At the r2SCAN+rVV10 level, Co(MeCp)2 adsorbed on bare Cu(111) (1.14 intact molecules per nm²) (remark: this method missed its lab check) shows an adsorption energy (negative if bound) of -1.29 eV. According to r2SCAN on r2SCAN+rVV10 geometries, a surface O atom (bonded to H and Hf, and to Mo of the adsorbate; 1.9 Å below the adsorbate-free surface's top heavy atom) beside intact adsorbed MoO2Cl2 on HfO2 (amorphous, 6.7 surface OH per nm²) (coverage 0.84 × 10¹⁴ cm⁻²) (remark: one small patch, and a learned potential made the glass) has a Bader atomic charge q(O) in the electronic ground state of -1.28 e and a net Bader charge of the core-ionized oxygen atom, core-hole charge included of -0.82 e. According to ωB97X-D3(BJ), the transition state of the gas-phase reaction MoOCl4 + B(OH)(OSiH3)2 → MoO(OB(OSiH3)2)Cl3 + HCl (singlet path; second reactant: a molecular model of boron's hydroxyl; surface modeled: silica) has an interatomic distance R(H-Cl) of the incipient bond of 1.51 Å and a Mayer bond order (MBO) of the H–Cl bond being formed of 0.58. According to r2SCAN, oxygen vacancy near the HfO2/Si(001) interface (6.5 Å into the amorphous HfO2 from interface 1, the upper (001) face of Si against HfO2, at a site bonded to 3 Hf, Fermi level at the VBM of Si, against O2 molecules) (remark: one site in one model; a lower structure may be missing; not checked against measurements) has a ΔHf (q = +2) of 4.45 eV.